Simulation summary

RPBE predicts that LiSrTiH6 in F-43m (uniaxial strain ε = -3% along [111]) has a maximum spin magnetic moment on a single atom of 0.724 μ_B.